When C$_2$H$_3$P (space group Cmc2$_1$) (at 1.5 GPa) is calculated with HSE06+BSE, the ground-state direct-exciton binding energy is 1.831 eV.
We ran HSE06+BSE on CaTiCl$_6$ (space group R$\bar{3}$) and found that its ground-state direct-exciton binding energy is 1.541 eV, its excitation energy of the lowest-lying bright excitonic state is 2.247 eV and its threshold energy for strong absorption (10 per micrometer) is 2.217 eV.
We ran HSE06+BSE on YLuCl2Br4 (space group C2) (remark: doubtful) and found that its ground-state direct-exciton binding energy is 1.216 eV, its excitation energy of the lowest-lying bright excitonic state is 4.357 eV and its refractive index at λ = 589 nm from the Bethe–Salpeter equation is 1.955.
In the lab, CO2 (solid, Pa-3) shows a refractive index of 1.41 (at 589 nm). When carbon dioxide (CO$_2$) (space group Pbcn) is calculated with G0W0+BSE, the ground-state direct-exciton binding energy is 4.584 eV and the refractive index at λ = 589 nm from the Bethe–Salpeter equation is 1.412.